With ωB97M-V/SMD//B3LYP-D4, we obtain for the first intermediate in the aqueous cleavage of the Si-Si bond of Si(OH)3-Si(SiH3)3 (a cluster model of silicon) by water (3 further explicit waters, in pure water, associative path; at this point: adduct) a Si-Si Wiberg bond order (bond to the leaving group) of 0.84, an intrinsic atomic orbital charge on the central Si of 1.56 e and an intrinsic atomic orbital charge on the leaving Si of -0.28 e.
Calculations on the second intermediate in the aqueous oxidation of the Si-Si bond of SiF3-SiH3 (a cluster model of silicon) by H2O2 with F⁻ (3 further explicit waters, etchant at 1 mol/L, its parts already together, multistep oxidation; at this point: adduct) with ωB97M-V/SMD//B3LYP-D4 yield a Si-Si Wiberg bond order (bond to the leaving group) of 0.79, an intrinsic atomic orbital charge on the central Si of 1.66 e, an intrinsic atomic orbital charge on the leaving Si of 0.19 e and a Si-O Wiberg bond order (new bond) of 0.50.
With ωB97M-V/SMD//B3LYP-D4, we obtain for the first transition state in the aqueous oxidation of the Si-Si bond of SiF3-SiH2BH3⁻ (a cluster model of boron-doped silicon) by H2O2 (3 further explicit waters, etchant at 1 mol/L, multistep oxidation; at this point: Si-O forms and H transfer) a Si-Si Wiberg bond order (bond to the leaving group) of 0.91, an intrinsic atomic orbital charge on the central Si of 1.59 e, an intrinsic atomic orbital charge on the leaving Si of 0.26 e and a Si-O Wiberg bond order (forming bond) of 0.36.
With ωB97M-V/SMD//B3LYP-D4, we obtain for the second transition state in the aqueous cleavage of the Si-Si bond of SiH2(NH2)-SiH3 (a cluster model of silicon-rich nitride) by HF2⁻ (3 further explicit waters, etchant at 1 mol/L, associative path; at this point: Si-F forms) a Si-Si Wiberg bond order (bond to the leaving group) of 0.89, an intrinsic atomic orbital charge on the central Si of 0.94 e, an intrinsic atomic orbital charge on the leaving Si of 0.29 e and a Si-F Wiberg bond order (forming bond) of 0.18.
Calculations on the second intermediate in the aqueous cleavage of the Si-Si bond of SiF3-SiH(SiH3)2 (a cluster model of silicon) by HF (3 further explicit waters, etchant at 1 mol/L, associative path; at this point: with the bond broken and a new group on the center) with ωB97M-V/SMD//B3LYP-D4 yield a Si-Si Wiberg bond order (bond to the leaving group) of 0.04, an intrinsic atomic orbital charge on the central Si of 2.20 e and an intrinsic atomic orbital charge on the leaving Si of -0.39 e.
Calculations on the first activated complex in the wet oxidation of the Si-Si bond of silicon cluster Si(SiH3)(OH)2-SiH3 by H2O2 in aqueous solution (2 further explicit waters, etchant at 1 mol/L, multistep oxidation; at this point: Si-O forms and 2 H transfers) with ωB97M-V/SMD//B3LYP-D4 yield a Si-Si Wiberg bond order (bond to the leaving group) of 0.90, an intrinsic atomic orbital charge on the central Si of 1.11 e, an intrinsic atomic orbital charge on the leaving Si of 0.29 e and a Si-O Wiberg bond order (forming bond) of 0.46.
Calculations on the third transition state in the aqueous oxidation of the Si-Si bond of Si(OH)3-SiH(SiH3)2 (a cluster model of silicon) by peracetic acid (3 further explicit waters, etchant at 1 mol/L, multistep oxidation; at this point: Si-O forms, Si-Si breaks, O-O breaks and H transfer) with ωB97M-V/SMD//B3LYP-D4 yield a Si-Si Wiberg bond order (bond to the leaving group) of 0.68, an intrinsic atomic orbital charge on the central Si of 1.61 e and an intrinsic atomic orbital charge on the leaving Si of -0.03 e.